Computed values

According to DFT-r2SCAN, interstitial H (charge -1) in low-density non-crystalline InGaZnO4 (mass density 5.24 g/cm³) (remark: not checked against measurements; a learned potential made the glass; without the cell's charged background, about 0.2 eV higher per unit of positive charge; with the core hole its sign may differ; some sites aren't minima in HSE06; some sites include a lasting rearrangement of the glass; most sites probably have a lower form) has a ΔBE(O 1s) (initial state, with defect minus without for the same atoms, mean over O at r ≤ 4 Å from the defect, 32-site average) of -0.11 eV, an initial-state ΔEB(O 1s) (mean for the defect's O neighbors within 4 Å, referenced to the same atoms in the defect-free cell, lowest of 32 sites) of -0.27 eV and an initial-state O 1s BE shift (avg. over O within 4 Å of the defect vs. same atoms without it, max. of 32 sites) of 0.21 eV.